* orthorhombic CdZn₃ in #25, under uniaxial strain of +0.8% in the [010] direction: GGA-PBEsol (remark: doubtful: it relaxed to a cell whose proportions differ from the given one's by over 8%) density of electronic states g(E) within roughly 0.2 eV on either side of the Fermi level 0.225 states/eV per atom, average band velocity magnitude at E_F 9.841 10⁵ m/s, E_strained − E_unstrained 0.053 meV/atom, axial stress under uniaxial loading (tensile positive) 0.112 GPa
* rhombohedral CaRu₂HfO₆ in #155, cell parameters taken from CaAl₂HfO₆: GGA-PBE density of electronic states g(E) within roughly 0.2 eV on either side of the Fermi level 0.539 states/eV per atom, near-E_F spin polarization -27.71 %, maximum local spin moment 0.609 μB
* hexagonal SmGd in #194: GGA-PBEsol density of electronic states g(E) within roughly 0.2 eV on either side of the Fermi level 4.779 states/eV per atom, near-E_F spin polarization 53.53 %, maximum local spin moment 7.375 μB
* TiNbCl6 in Fm-3m, at 4 GPa: WC density of electronic states g(E) within roughly 0.2 eV on either side of the Fermi level 0.537 states/eV per atom